| formula | symmetry | functional | volume-normalized absorption cross section of a small nanosphere in water (400–700 nm) [μm²/μm³] | volume-normalized absorption cross section of a small nanosphere in water (700–1350 nm) [μm²/μm³] |
|---|---|---|---|---|
| AgBaF4 | Cmcm, orthorhombic | r2SCAN | 14 | 31 |
| Al9Pt2Sr3 | Immm, orthorhombic | r2SCAN | 17 | 5.9 |